Simulation summary

crystal & symmetry & method & calculated VBM–CBM gap [eV] \\
\hline
LuNbO$_4$ (lutetium niobate) & C2/m & r²SCAN+rVV10 & 3.74 \\